Simulation summary

| formula | symmetry | method | calculated band gap [eV] |
|---|---|---|---|
| AlIn2Cu3O6 | #164 | HSEsol | 1.84 |